Simulation summary

Rh2Ga2Ge [P-3m1, no. 164] was studied in MACE-MPA-0 (machine-learned potential) (remark: without LO-TO splitting), where its ω_max(Γ) equals 217 cm-1.
Within SevenNet-l3i5 (machine-learned potential), RhAgCu5Al [Pmm2, no. 25] (remark: without LO-TO splitting) is found to have an ω_max(Γ) of 297 cm-1.